DFT results

DFT-LDA gives CdSn2ZnO4 [Imm2] a hole eff. mass (directional harmonic avg.) of 0.557 mₑ.
rev-vdW-DF2 gives monoclinic Ge8SSe7 [Pm] ((001) biaxial strain, ε_∥ = +3%, ε_⊥ = 0) a hole eff. mass (directional harmonic avg.) of 0.518 mₑ, an E(ε) − E(0) of 11.31 meV/atom and a mean biaxial stress (tension positive) of 2.477 GPa.